Simulation summary

Within r2SCAN+rVV10, CoHo3O6 (space group Cmc21) (remark: or more) is found to have an electron mass in the heaviest direction of 50 mₑ and a hole mass in the heaviest direction of 50 mₑ.